P6_3mc GaN with a substitutional Pb_Ga concentration of 6.1×10²⁰ cm⁻³ (1.39% of Ga sites) (neutral dopants in a periodic supercell, undoped r2SCAN lattice parameters, without SOC) was studied in r²SCAN (remark: not checked against measurements; its carriers are neither clearly free nor bound), where its computed centre of gravity of the majority-spin impurity band in the band gap above the top of the valence band equals 1.96 eV, its computed lower edge of the majority-spin in-gap impurity band relative to the VBM equals 1.73 eV, its computed majority-spin in-gap impurity band maximum above the valence band edge equals 2.02 eV, its occupation of the spin-up (majority) impurity band in the bandgap equals 99 %, its Pb-projected weight of the in-gap impurity band (majority spin) equals 30 % and its weight of the majority-spin in-gap impurity band on the neighbors of Pb equals 51 %.

Ge (Fd-3m) with Mn on 1.56% of the Ge sites (6.8×10²⁰ cm⁻³) (periodic array of neutral dopants, at the undoped r2SCAN lattice, no spin-orbit coupling, conduction band edge taken at L) was studied in TASK on r2SCAN geometries (remark: not checked against measurements; its carriers are neither clearly free nor bound; the valence band edge is ill-defined), where its computed centre of gravity of the majority-spin impurity band in the band gap above the top of the valence band equals 0.12 eV, its computed lower edge of the majority-spin in-gap impurity band relative to the VBM equals -0.09 eV, its computed majority-spin in-gap impurity band maximum above the valence band edge equals 0.43 eV, its occupation of the spin-up (majority) impurity band in the bandgap equals 1 %, its Mn-projected weight of the in-gap impurity band (majority spin) equals 14 % and its weight of the majority-spin in-gap impurity band on the neighbors of Mn equals 23 %.

Zn2SnO4 (P4122) with W at 1.5×10²¹ cm⁻³ on 6.25% of Zn sites (neutral dopant in a periodic supercell, site coordinated by 6 O, undoped r2SCAN lattice parameters, site symmetry 2, without SOC) was studied in HSE06 on r2SCAN geometries (remark: not checked against measurements), where its computed centre of gravity of the majority-spin impurity band in the band gap above the top of the valence band equals 2.95 eV, its computed lower edge of the majority-spin in-gap impurity band relative to the VBM equals 2.75 eV, its computed majority-spin in-gap impurity band maximum above the valence band edge equals 3.09 eV, its occupation of the spin-up (majority) impurity band in the bandgap equals 100 %, its W-projected weight of the in-gap impurity band (majority spin) equals 78 % and its weight of the majority-spin in-gap impurity band on the neighbors of W equals 13 %.